Computed values

[r²SCAN+rVV10] Rb2BeTiSe4 (Fddd): unsigned quadrupole coupling constant (QCC) of Be = 0.096 MHz, highest ν_NQR(Be) = 0.048 MHz, principal component of the electric field gradient at the titanium site = -1.31 ×10²¹ V/m², EFG asymmetry (Ti) = 0.72, unsigned quadrupole coupling constant (QCC) of Ti = 7.83 MHz, highest ν_NQR(Ti) = 1.59 MHz
[r2SCAN] lanthanum lutetium oxide (R-3): C11 = 235 GPa, C12 = 127 GPa, C13 = 88.5 GPa, C33 = 152 GPa, C44 = 49.2 GPa, C14 = 7.0 GPa